In4AlNSb4 (space group R3m, #160) was studied in r²SCAN, where its formation energy equals -0.07 eV per atom.
Within r²SCAN, Hf6CrSn2 (space group P-62m, #189) is found to have a formation energy of -0.23 eV per atom.
Within MACE-MPA-0 (machine-learned potential), Cr8Ru (space group I4/mmm, #139) is found to have a formation energy of 0.07 eV per atom.
TiNb5C3 (space group R3, #146) was studied in r²SCAN, where its formation energy equals -0.64 eV per atom.
Within HSE, Ca2SiO4 (space group P2_1/m, #11) is found to have a formation energy of -3.12 eV per atom. Experiment gives Ca2SiO4 (β (larnite), P21/c) a formation enthalpy of -2255 kJ/mol (298.15 K).
Within PET-OMat-S (machine-learned potential), Rh2ZnCoBi8 (space group I4/mmm, #139) is found to have a formation energy of 0.00 eV per atom.
K2ReF6 (space group P-3m1, #164) was studied in SevenNet-0+D3(BJ) (machine-learned potential), where its formation energy equals -2.49 eV per atom.
YbMnIn5 (space group P4/mmm, #123) was studied in LAK, where its formation energy equals -0.29 eV per atom.
Within GGA-PBEsol, C2N2O3 (space group Pnma, #62) (remark: doubtful: it includes the strain energy of another functional's geometry) is found to have a formation energy of 0.49 eV per atom.
Within PET-OMat-S+D3(BJ) (machine-learned potential), InSeBr (space group P2_1/m, #11) is found to have a formation energy of -0.78 eV per atom.
Within r²SCAN, Zr3Ta3Ir2 (space group Pmm2, #25) is found to have a formation energy of -0.47 eV per atom.
Within GGA-PBEsol, ordered HgPbS0.5Se1.5 (space group P3m1, #156) is found to have a formation energy of -0.26 eV per atom.
Within DFT-LDA, Mn2AgSnSe4 (space group I-42m) (remark: doubtful: it includes the strain energy of another functional's geometry) is found to have a formation energy of -0.01 eV per atom.
Within PET-OMat-S (machine-learned potential), ordered HgS0.25Se0.75 (space group P3m1, #156) is found to have a formation energy of -0.17 eV per atom.
Within GGA-PBEsol, Ga5N2Sb3 (space group R3m) is found to have a formation energy of 0.17 eV per atom.
BaLaFeTaO6 (space group I-4) was studied in WC, where its formation energy equals -2.73 eV per atom.
MnCoSn (space group Cmcm) was studied in r²SCAN, where its formation energy equals -0.03 eV per atom.
Mg2Hg2SSe3 (space group R3m) was studied in GGA-PBEsol, where its formation energy equals -0.73 eV per atom.
ordered In0.75Al0.25As (space group R-3m, #166) was studied in PET-OMat-S (machine-learned potential), where its formation energy equals -0.07 eV per atom.
Within MACE-MPA-0 (machine-learned potential), La3Te2S2 (space group C2/m, #12) is found to have a formation energy of -1.88 eV per atom.
Ta3TiC2Si2 (space group P3m1, #156) was studied in r²SCAN, where its formation energy equals -0.67 eV per atom.
LaHfSbO6 (space group P312) was studied in DFT-LDA, where its formation energy equals -3.04 eV per atom.
Within r²SCAN, Co3Pd2 (space group R-3m) (spins ferromagnetic) is found to have a formation energy of 0.08 eV per atom.
Within GGA-PBEsol, Fe3Ni4Si (space group I4/mmm, #139) is found to have a formation energy of -0.21 eV per atom.
Within OFR2, Mg4In4Ga (space group Cm, #8) (remark: doubtful: it includes the strain energy of another functional's geometry) is found to have a formation energy of -0.06 eV per atom.
Ti3Ni3Ge2Si (space group Imm2) was studied in GGA-PBEsol, where its formation energy equals -0.76 eV per atom.
Within HSE, In2NBi (space group P4/nmm) (remark: doubtful: it includes the strain energy of another functional's geometry) is found to have a formation energy of 0.37 eV per atom.
Na2TaVS4 (space group P-62m, #189) was studied in GGA-PBEsol, where its formation energy equals -1.19 eV per atom.
Within MACE-MPA-0+D3(BJ) (machine-learned potential), YInCl6 (space group C2/c, #15) is found to have a formation energy of -1.92 eV per atom.
Within LAK, LiSbS2 (space group Pnma) (remark: doubtful: it includes the strain energy of another functional's geometry) is found to have a formation energy of -0.82 eV per atom.
InGa2BAs4 (space group R3m) was studied in PET-OMat-S (machine-learned potential), where its formation energy equals -0.03 eV per atom.
SnMo2S8 (space group P-3m1, #164) was studied in rev-vdW-DF2, where its formation energy equals -0.20 eV per atom.